Computed values

| crystal | case | functional | remark | result |
|---|---|---|---|---|
| Ru in place of one Si atom 4.4 Å below the Si-terminated C54-TiSi2(111) surface | axes a < b < c | BEEF-vdW on rescaled rev-vdW-DF2 geometries | the same calculation in rev-vdW-DF2 missed its lab check on pure metals; the clean surface is partly reconstructed | substitution energy E_sub (Ru on the Si site, elemental solid reference states) 1.04 eV |
| gaseous Mo(CO)4(CNMe) | name: tetracarbonyl(methyl isocyanide)molybdenum | ωB97M-V//ωB97X-D3(BJ) | - | E(cation//cation) − E(cation//neutral) -0.28 eV; energy change on structural relaxation of the anion after vertical electron attachment -0.19 eV |
| isolated neutral Ne–Cr atom pair | putative electronic ground state | scalar-relativistic r2SCAN | - | HOMO energy at 0.4 Å -3.84 eV; HOMO energy at 0.45 Å -4.67 eV; HOMO energy at 0.5 Å -4.55 eV; HOMO energy at 0.6 Å -4.40 eV; HOMO energy at 0.7 Å -4.33 eV; HOMO energy at 0.8 Å -4.28 eV |
| Si(111):H, one H on each top Si atom, after substituting F for 0.9 H per nm² | 1.15 nm² slab cell | r2SCAN+rVV10 | this method missed its lab check on level shifts | Ev of the slab's upper half relative to E_vac -5.12 eV; conduction band edge of the slab's upper half on the absolute (vacuum) scale -3.83 eV |
| isolated neutral Cr–Os atom pair | lowest electronic state found, head-on collision, vs. center-of-mass energy | scalar-relativistic Hartree-Fock | not checked against measurements | turning-point distance for a collision energy of 300 eV 0.848 Å; turning-point distance for a collision energy of 1000 eV 0.638 Å; turning-point distance for a collision energy of 3000 eV 0.4589 Å |
| MoO2Br2* + SiI3* -> MoO2Br* + SiBrI3* on Si-terminated Mo3Si (110) | - | harmonic transition-state theory on rev-vdW-DF2 | this method missed its lab check on barriers; a much lower path may exist; only an estimate, as no saddle converged | log10 of the forward rate constant in s⁻¹ at 200 °C, per site at unit coverages -0.6; log10 of the forward rate constant in s⁻¹ at 300 °C, per site at unit coverages 1.7; log10 of the forward rate constant in s⁻¹ at 400 °C, per site at unit coverages 3.4; log10 of the reverse rate coefficient in s⁻¹ per surface site at 300 °C, for unit coverages of the reacting species 5.2 |
| a regular In-O bond near the interface of amorphous Al2O3 on amorphous InGaZnO4 | 2.0 Å into the amorphous InGaZnO4 from interface 1, total charge 0, reaction: among the atoms of In-O + HF, a step that breaks In-O, In-O, In-O, In-O, Zn-O, O-Al and O-H and forms In-O, In-O, In-F, In-O, O-Al, O-Al and O-H | RPBE | one path at one site in one model; not checked against measurements | EFS − EIS -0.29 eV |
| gaseous Sr(allyl)2 | name: bis(allyl)strontium | binary-encounter-Bethe (BEB) theory on Hartree-Fock orbitals with an ωB97M-V threshold | not checked against measurements | maximum total electron-impact ionization cross section 19.6 Å²; position of the maximum in the electron ionisation cross-section 64 eV |